First-principles data

HSE06 ΔSCF run on Al2O3 on arsenic-terminated (001) In0.5Ga0.5As, Ga atom (bonded to 1 O at 1.81 Å and 3 As at 2.55 to 2.65 Å; bonded to the added O; 2.0 Å into the In0.5Ga0.5As from the interface) at an As dangling bond (backed by one Al, one Ga and one In) with O in place of the As (charge 0; 0.7 Å into the In0.5Ga0.5As from the interface) in a stack (remark: atoms' shifts narrowly missed their lab check; one small model of the interface; the alloy is an ordered stand-in) finished: core-level Ga 2p binding-energy shift (relative to the same atom without the defect) = -0.05 eV
r²SCAN run on cubic Cu (Fm-3m, no. 225), Co_Cu + O_i defect complex, 108-atom host supercell (remark: not checked against measurements; a lower filling of the d orbitals may be missing; only an order of magnitude, with no vibrational entropy) finished: log10 of the equilibrium pairing constant (the pairs' concentration over the product of the lone atoms', all per host atom, in dilute solution at 100 °C) = 3.5, log10 of the equilibrium pairing constant (the pairs' concentration over the product of the lone atoms', all per host atom, in dilute solution at 400 °C) = 2.3
r²SCAN run on monoclinic ZrO2 (P21/c, no. 14), Mo_Zr, lowest-energy configuration for each charge state (remark: the supercell may bias an open shell's anisotropy; not checked against measurements) finished: lowest principal value of the elastic dipole (positive if it expands the crystal) (charge +1, Fermi level at the valence band top) = -10.0 eV, middle principal value of the elastic dipole (positive if it expands the crystal) (charge +1, Fermi level at the valence band top) = -5.8 eV, highest principal value of the elastic dipole (positive if it expands the crystal) (charge +1, Fermi level at the valence band top) = -3.2 eV
PBEsol run on Ca-doped, O-deficient Pca2_1 Hf0.5Zr0.5O2 with Ca on 3.12% of cation sites and O vacancies on 1.56% (charge-compensating) plus 1.56% (uncompensated) of the O sites, no applied stress, random alloy modelled by one Zr16Hf15CaO62 SQS, single-domain, axis convention: 1 the longest axis, 3 parallel to P on the fluorite-referenced branch (remark: not checked against measurements) finished: elastic constant C11 = 356 GPa, elastic constant C22 = 377 GPa, elastic constant C33 = 370 GPa, elastic constant C23 = 130 GPa, elastic constant C13 = 116 GPa, elastic constant C12 = 145 GPa
harmonic transition-state theory on RPBE//rev-vdW-DF2 run on elementary step BH3(ad) → BH2(ad) + H(ad) on acac-modified Rh(211) (ligand density 1.7 nm⁻²), 1.78 nm² cell, acac: acetylacetonate finished: log10 of the forward rate constant in s⁻¹ (200 °C) = 11.9, log10 of the forward rate constant in s⁻¹ (300 °C) = 12.2, log10 of the forward rate constant in s⁻¹ (400 °C) = 12.4
HSE06 on r2SCAN geometries run on amorphous ternary oxide containing indium and gallium in a mole ratio of 3 to 1, O atom (bonded to 2 In and 1 Ga; 3.74 Å from the defect) at an O vacancy holding one H (charge -1; as H on metal; the missing O was bonded to 3 In and 1 Ga; nearest metals In at 1.9 Å, In at 2.0 Å, Ga at 2.1 Å, In at 2.7 Å and Ga at 3.7 Å) (remark: such values missed their lab check; a learned potential made the glass; it may ionize in a larger cell; metals trap two of the electrons, and in HSE06 such forms are almost never as stable as charge +1; the sign means little, as η is near 1) finished: quadrupole coupling C_Q of ¹⁷O = -3.59 MHz
r2SCAN ΔSCF run on amorphous In-Zn oxide (In:Zn = 1:3), Zn atom (neighbours O at 1.93, 1.98, 2.02 and 2.04 Å; nearest metal Zn at 2.91 Å; 2.23 Å from the defect) at interstitial H (charge +1; as a hydroxyl; nearest metals Zn at 2.2 Å, Zn at 2.5 Å, In at 2.7 Å, In at 2.8 Å and Zn at 2.8 Å) (remark: not checked against measurements; a learned potential made the glass; without the cell's charged background, about 0.2 eV higher per unit of positive charge) finished: core-level Zn 2p binding-energy shift (relative to its element's mean in the defect-free film) = 0.32 eV
PBE0-D4//rev-vdW-DF2 run on solid C16H48SeSi8 (SMILES C[Si](C)(C)[Si]1([Si](C)(C)C)[Se][Si]([Si](C)(C)C)([Si](C)(C)C)[Si](C)(C)[Si]1(C)C), molecular crystal, space group P2/c, 2 formula units per primitive cell (remark: the same calculation in rev-vdW-DF2 missed its lab check on differences between like compounds) finished: static sublimation energy (no vibrations) = 120.2 kJ/mol, sublimation enthalpy at 298 K (estimated as the static energy minus 2RT) = 115.3 kJ/mol, D4 dispersion part of the static sublimation energy = 145.7 kJ/mol
HSE06 ΔSCF on r2SCAN+rVV10 geometries run on Si(100)-(2×1) with two H atoms per dimer, one at each end, Mn atom (in C5H5Mn; bonded to 5 C, and to Si of the surface) of the adsorbed product of the step Si-H* + MnCp2 → Si-Mn(C5H5)* + CpH, surface coverage 0.85 nm⁻² (remark: its lab check passed, but had no case like this; its calibration, in a metal, may not carry over; the product may have lower forms; less sure, as electrons probably drifted into a level that the hole pulls down; about the mean of a spin-split line; less sure for a transition metal in a compound) finished: core-level Mn 2p3/2 binding energy (from the vacuum level of the adsorbate-free surface, calibrated to one measured line) = 645.58 eV
r²SCAN run on amorphous ternary oxide containing indium and zinc in a mole ratio of 1 to 5, O atom (bonded to 1 In and 4 Zn; 3.24 Å from the defect) at interstitial H (charge +1; as a hydroxyl; nearest metals Zn at 2.3 Å, Zn at 2.4 Å, In at 2.5 Å, In at 2.7 Å and Zn at 2.9 Å) (remark: not checked against measurements; a learned potential made the glass; without the cell's charged background, about 0.2 eV higher per unit of positive charge; with the core hole its sign may differ) finished: initial-state O 1s binding-energy shift (relative to its element's mean in the defect-free film) = 0.10 eV, initial-state O 1s binding-energy shift (relative to the same atom without the defect) = 0.09 eV
PBEsol run on single-atom Ni on monolayer h-BN (remark: the same calculation in r2SCAN+rVV10 missed its lab check on metal adatoms) finished: adsorption energy from the free atom (negative if bound) = -1.527 eV
B3LYP-D4/C-PCM run on aqueous cleavage of the Ti-N bond of Ti(OH)3-NHTi(OH)3 (a cluster model of the oxidised surface of a nitride of Ti) by HF2⁻ with NH4⁺, 3 extra explicit H2O, [preassociated etchant] = 1 M, via initial coordination of the entering group to the metal (remark: this method missed its lab check; rough, as its top isn't a saddle; the metal has fewer neighbors than in many solids, so may react far more easily than its film; the metal may hold too few waters; ωB97M-V's barriers on metals are below measured ones; forms with a further bridge, which can be much lower, were left out) finished: Gibbs energy rise at 25 °C (between the two points that set ωB97M-V's barrier) = 16.3 kJ/mol
r²SCAN run on cubic Al (Fm-3m, no. 225), one phosphorus atom captured by a single vacancy, vacancies in thermal equilibrium, PH3 and H2 partial pressures of 1 bar each, neglecting compound formation (remark: not checked against measurements; beyond the dilute limit, so only a formal value) finished: log10 of the solubility in P atoms per host atom (800 °C) = -0.2
r2SCAN molecular dynamics run on surface-fluorinated bixbyite In2O3(111), 3.4 bridging F nm⁻², recoil ejection of O from the surface, O sitting 1.83 Å below the top atom, 4-fold coordinated to substrate In, one run after a 8.18 eV kick straight out along the normal, lateral cell area 1.78 nm², 0 K finished: rise of the O (at 62.97 fs) = 3.56 Å, rise of the O (at 79.06 fs) = 4.01 Å
r²SCAN run on InGaZnO4 (R3m) containing 1.4×10²¹ cm⁻³ of La_Ga defects (11.1% of Ga sites), crystal with separate Ga and Zn layers, neutral dopants in a periodic supercell, undoped r2SCAN lattice parameters, without SOC (remark: the same calculation in HSE06 missed its lab check) finished: calculated change in the band gap on doping (between the host-like band edges) = 0.130 eV
PBE0-D3(BJ)/SMD//B3LYP-D4 run on the aqueous cleavage of the Si-O bond of Si(OH)2F-OSi(OH)3 (a cluster model of SiO2) by H3PO4 with H3O⁺, 3 further explicit waters, etchant at 1 mol/L, its parts already together, associative path (remark: this method missed its lab check) finished: Gibbs energy of the product complex relative to the separated reactants (25 °C) = 27.5 kJ/mol
r²SCAN run on 4H-SiC (P63mc) doped with oxygen to 1.3×10²¹ cm⁻³ (2.78% of the silicon sites), ordered neutral dopants, h site next to 4 C, undoped-host r2SCAN lattice, site symmetry Cs, no SOC (remark: not checked against measurements; another form is close in energy, and other methods may prefer it) finished: calculated mean energy of the lowest minority-spin impurity band in the gap (above the valence band edge) = 1.52 eV, calculated bottom of the lowest minority-spin impurity band in the gap (above the valence band edge) = 1.05 eV, calculated top of the lowest minority-spin impurity band in the gap (above the valence band edge) = 1.83 eV, filling of the lowest minority-spin impurity band in the gap = 0.0 %, share on O of the lowest minority-spin impurity band in the gap = 11 %, share on O's neighbors of the lowest minority-spin impurity band in the gap = 46 %
ωB97X-D3(BJ) run on gas-phase abstraction reaction of BBr3 with GeH3 to give BBr2 and GeH3Br finished: B-Br distance (reacting bond in the first reactant) = 1.89 Å, B-Br Mayer bond order (reacting bond in the first reactant) = 1.38, Hirshfeld charge on the B in the first reactant = 0.09 e
r2SCAN ΔSCF on r2SCAN+rVV10 geometries run on hydroxylated monoclinic HfO2(001) surface (7.6 bridging OH/nm²), surface Hf atom (bonded to 6 O, and to Cl of the adsorbate; 1.1 Å below the adsorbate-free surface's top heavy atom; Hf-O 1.96 to 2.26 Å, Hf-adsorbate Cl 2.83 Å) beside intact adsorbed SiCl4, surface coverage 0.95 nm⁻² (remark: its lab check passed, but had no case like this; less sure for a transition metal in a compound) finished: core-level Hf 4f7/2 binding-energy shift (relative to the substrate's own line) = 0.01 eV, initial-state part of the Hf 4f7/2 shift (relative to the substrate's own line) = -0.14 eV, final-state (screening) part of the Hf 4f7/2 shift (relative to the substrate's own line) = 0.15 eV
r²SCAN run on zinc-blende SiC (3C, F-43m) containing 7.6×10²⁰ Mg atoms/cm³ in place of 1.56% of the Si atoms, neutral dopants arranged periodically, fixed undoped r2SCAN cell, without spin-orbit interaction (remark: not checked against measurements; one dopant per cell can't show mixed charge states) finished: number of free carriers per dopant in the host's bands = 0.00
PBEsol on HSE06 geometries run on beta-Ga2O3 (C2/m), Ag on Ga's site, charge +1, spin 1/2, on the Ga site with 6 O at a mean 2.00 Å, about C1 symmetry, nucleus: Ga with 4 O at 1.83 to 1.85 Å, 1.85 Å from the atom with the most spin (remark: the isotropic part lacks core polarization) finished: isotropic ⁶⁹Ga hyperfine coupling a = -22.3 MHz, axial ⁶⁹Ga hyperfine coupling b (A∥ = a + 2b) = 2.77 MHz
rev-vdW-DF2 run on uncoated GaN(10-10) substrate, ordered monolayer of the carboxylic acid C12H22O2 (R-COOH → RCOO* + H*, R = undec-10-enyl, H* on a surface anion), areal density 4.06 nm⁻², 2-molecule supercell (remark: this kind of calculation missed its lab check; such changes were mostly too negative) finished: change in work function on coating (the step in the vacuum level, with no band bending) = -0.72 eV
LC-ωPBE-D3(BJ)/SMD//B3LYP-D4 run on the aqueous oxidation of the Ge-Ge bond of GeH2(GeH3)-GeH3 (a cluster model of germanium) by peracetic acid with HF, 3 further explicit waters, etchant at 1 mol/L, its parts already together, one-step oxidation (remark: this method missed its lab check) finished: Gibbs energy of the reactant complex relative to the separated reactants (25 °C) = 17.4 kJ/mol
r2SCAN+rVV10 run on SiH3(NMe2) adsorbed on GaAs(110), with one OH on each top Ga and one H on each top As, coverage 0.74 per nm², intact (remark: the surface is metastable, as it has a lower form; a bond of the surface opens) finished: shortest bond from adsorbate N to surface Ga = 2.00 Å, shortest bond from adsorbate Si to surface O = 1.86 Å, largest change in Si-N bond length on adsorption = 0.240 Å, largest change in C-N bond length on adsorption = 0.027 Å, largest change in Si-H bond length on adsorption = -0.011 Å